With ωB97M-V//ωB97X-D3(BJ), we obtain for the gas-phase dissociation Ga(allyl)Me2⁻ → GaMe2⁻ + allyl (remark: not checked against measurements) a dissociation energy D_0 of 1.64 eV.
Calculations on PtO⁺ → O⁺ + Pt (gas phase) with ωB97M-V//ωB97X-D3(BJ) (remark: not checked against measurements; includes a large, rough spin-orbit shift; may be wrong, to judge by measurements; a ground state's spin is unsure) yield a dissociation energy D_0 of 7.83 eV.
Calculations on the gas-phase dissociation GaMe2(NiPr2)⁺ → GaMe2⁺ + NiPr2 with ωB97M-V//ωB97X-D3(BJ) (remark: not checked against measurements) yield a dissociation energy D_0 of 2.22 eV.
With ωB97M-V//ωB97X-D3(BJ), we obtain for the gas-phase dissociation C6H5Cl⁺ → C6H4Cl⁺ (SMILES Clc1[c]cccc1) + H (parent molecule: chlorobenzene) (remark: not checked against measurements) a dissociation energy D_0 of 4.54 eV.
With ωB97M-V//ωB97X-D3(BJ), we obtain for the gas-phase dissociation InH2(NEtMe)⁻ → InH(NEtMe) + H⁻ (remark: not checked against measurements) a dissociation energy D_0 of 2.76 eV.
Calculations on As⁺ production from gas-phase AsO⁺ by loss of atomic oxygen with ωB97M-V//ωB97X-D3(BJ) (remark: not checked against measurements; an atom's spin-orbit lowering may be too small) yield a dissociation energy D_0 of 6.14 eV.
Calculations on the gas-phase dissociation Si(allyl)Cl3⁺ → Si(allyl)Cl2 + Cl⁺ with ωB97M-V//ωB97X-D3(BJ) (remark: not checked against measurements) yield a dissociation energy D_0 of 8.67 eV.
Calculations on the gas-phase dissociation C6F12O⁺ → CF3CF2C(O)C(CF3)2 + F⁺ (parent molecule: perfluoro(2-methyl-3-pentanone)) with ωB97M-V//ωB97X-D3(BJ) (remark: not checked against measurements) yield a dissociation energy D_0 of 10.82 eV.
Calculations on the gas-phase dissociation InCl(OtBu)⁻ → InCl + OtBu⁻ with ωB97M-V//ωB97X-D3(BJ) (remark: not checked against measurements) yield a dissociation energy D_0 of 2.36 eV.
With ωB97M-V//ωB97X-D3(BJ), we obtain for the gas-phase dissociation TaCl(OEt)⁺ → Ta(OEt)⁺ + Cl (remark: not checked against measurements; a ground state's spin is unsure) a dissociation energy D_0 of 4.78 eV.
Calculations on the gas-phase dissociation InCl(AsH3)⁻ → In(AsH3) + Cl⁻ with ωB97M-V//ωB97X-D3(BJ) (remark: not checked against measurements) yield a dissociation energy D_0 of 1.41 eV.
With ωB97M-V//ωB97X-D3(BJ), we obtain for loss of I⁻ from gaseous SiHFClI⁻ to give SiHFCl (remark: not checked against measurements) a dissociation energy D_0 of 1.07 eV.
Calculations on the gas-phase dissociation GeH2(iPr)⁻ → GeH(iPr)⁻ + H with ωB97M-V//ωB97X-D3(BJ) (remark: not checked against measurements) yield a dissociation energy D_0 of 3.02 eV.
With ωB97M-V//ωB97X-D3(BJ), we obtain for the gas-phase dissociation GeMe2(SiH3)⁻ → GeMe(SiH3)⁻ + CH3 (remark: not checked against measurements) a dissociation energy D_0 of 2.59 eV.
Calculations on the gas-phase dissociation AlCl2(OEt)⁻ → AlCl2⁻ + OEt with ωB97M-V//ωB97X-D3(BJ) (remark: not checked against measurements; a structure keeps a stray imaginary mode) yield a dissociation energy D_0 of 3.21 eV.
With ωB97M-V//ωB97X-D3(BJ), we obtain for the gas-phase H-loss channel [PO2H]⁺ → [PO2]⁺ + H (remark: not checked against measurements) a dissociation energy D_0 of 1.91 eV.
Calculations on loss of F⁻ from gaseous CoF4⁻ to give CoF3 with ωB97M-V//ωB97X-D3(BJ) (remark: not checked against measurements) yield a dissociation energy D_0 of 3.90 eV.
Calculations on the gas-phase Cl-loss channel [RhCl(NH2)]⁺ → [Rh(NH2)]⁺ + Cl with ωB97M-V//ωB97X-D3(BJ) (remark: not checked against measurements) yield a dissociation energy D_0 of 2.09 eV.
With ωB97M-V//ωB97X-D3(BJ), we obtain for the gas-phase dissociation EtCOOH⁺ → CH3CH2CO + OH⁺ (parent molecule: propionic acid) (remark: not checked against measurements) a dissociation energy D_0 of 7.39 eV.
Calculations on the gas-phase dissociation GaMe2(iPr)⁻ → GaMe(iPr)⁻ + CH3 with ωB97M-V//ωB97X-D3(BJ) (remark: not checked against measurements; the ion is at best metastable) yield a dissociation energy D_0 of 2.08 eV.
Calculations on the gas-phase dissociation Cu(acac)(NCMe)⁺ → Cu(NCMe)⁺ + acac (NCMe: acetonitrile, acac: acetylacetonato) with ωB97M-V//ωB97X-D3(BJ) (remark: not checked against measurements; the double hybrid and the other functionals disagree) yield a dissociation energy D_0 of 3.02 eV.
Calculations on the gas-phase dissociation Ir(MeCp)(cod)⁺ → Ir(MeCp)⁺ + cod (cod: 1,5-cyclooctadiene) with ωB97M-V//ωB97X-D3(BJ) (remark: not checked against measurements) yield a dissociation energy D_0 of 4.82 eV.
Calculations on loss of F⁻ from gaseous WFCl5⁻ to give WCl5 with ωB97M-V//ωB97X-D3(BJ) (remark: not checked against measurements; far from the other functionals) yield a dissociation energy D_0 of 4.67 eV.
With ωB97M-V//ωB97X-D3(BJ), we obtain for the gas-phase dissociation ZnCl2(NCMe)⁻ (in loosely held pieces) → ZnCl2⁻ + MeCN (NCMe: acetonitrile) (remark: not checked against measurements) a dissociation energy D_0 of 0.51 eV.
Calculations on the gas-phase dissociation GeH3(SMe)⁻ → GeH3⁻ + SMe with ωB97M-V//ωB97X-D3(BJ) (remark: not checked against measurements; the ion is at best metastable) yield a dissociation energy D_0 of 1.20 eV.
With ωB97M-V//ωB97X-D3(BJ), we obtain for the gas-phase dissociation SiMe(OH)⁺ → Si(OH) + CH3⁺ (remark: not checked against measurements) a dissociation energy D_0 of 4.80 eV.
With ωB97M-V//ωB97X-D3(BJ), we obtain for the gas-phase dissociation Zn(SiMe3)⁻ → Zn + SiMe3⁻ (remark: not checked against measurements) a dissociation energy D_0 of 0.53 eV.
Calculations on the gas-phase H-loss channel [GaH2(PH3)]⁺ → [GaH(PH3)]⁺ + H with ωB97M-V//ωB97X-D3(BJ) (remark: not checked against measurements) yield a dissociation energy D_0 of 3.31 eV.
With ωB97M-V//ωB97X-D3(BJ), we obtain for loss of F⁻ from gaseous TaF4(OH)⁻ to give TaF3(OH) (remark: not checked against measurements) a dissociation energy D_0 of 3.63 eV.
Calculations on the gas-phase dissociation AlClBr2⁺ → AlBr2⁺ + Cl with ωB97M-V//ωB97X-D3(BJ) (remark: not checked against measurements) yield a dissociation energy D_0 of 1.90 eV.
With ωB97M-V//ωB97X-D3(BJ), we obtain for the gas-phase dissociation HfCp2(OH)⁺ → HfCp(OH) + Cp⁺ (remark: not checked against measurements; spin-contaminated) a dissociation energy D_0 of 7.18 eV.
With ωB97M-V//ωB97X-D3(BJ), we obtain for the gas-phase dissociation SnMe2(OMe)⁺ → SnMe(OMe)⁺ + CH3 (remark: not checked against measurements) a dissociation energy D_0 of 2.82 eV.